GGA-PBEsol predicts that a selenium-for-chlorine substitution (Se_Cl) (site 1 of 2) in Na2CaGeCl6 (R3) (substituted fraction x = 1/24) has a calculated maximum bandgap in the neighbourhood of the Fermi energy of 2.896 eV and a calculated E_LUMO − E_HOMO of 0.224 eV.